First-principles data

* MoSi₂ [I4/mmm, no. 139], C11b, [100](010) shear, all other σ_ij = 0: RPBE (remark: the same calculation in r2SCAN missed its lab check; in r2SCAN an instability sets in before the peak) ideal shear strength (first maximum of the true stress) 31.7 GPa